Calculated properties

formula	symmetry	system	theory	result
ScCu3O6	No. 65	-	PBEsol	mean density of states in a window of roughly ±0.2 eV centred on E_F 0.675 states/eV per atom
LaAg5	No. 216	-	PET-OMAD-S (machine-learned potential)	atomic volume 19.9 Å^3/atom
In4SbAs3Ge4S4	No. 160	on the lattice of In4SbAs3Sn4S4	r2SCAN	average nearest-neighbor distance ⟨d_NN⟩ 2.565 Å; Ge-site bond length averaged over the 4 nearest neighbours 2.680 Å
RbNa2P	Pmmn	-	HSE06	calculated electronic band gap 0.80 eV
ruthenium tetroxide (RuO4)	No. 15	-	r2SCAN+rVV10	atomic volume 14.2 Å^3/atom
CuAgIrBr6	No. 146	-1.2% biaxial strain in the (0001) plane	optPBE-vdW	calculated electronic band gap 0.00 eV
Y6HgIn5	No. 65	-	r2SCAN	E_f -0.63 eV atom⁻¹
TiAlV2Pd12	No. 139	-	r2SCAN-L	mean density of states in a window of roughly ±0.4 eV centred on E_F 0.593 states/eV per atom; largest on-site spin moment 1.265 μB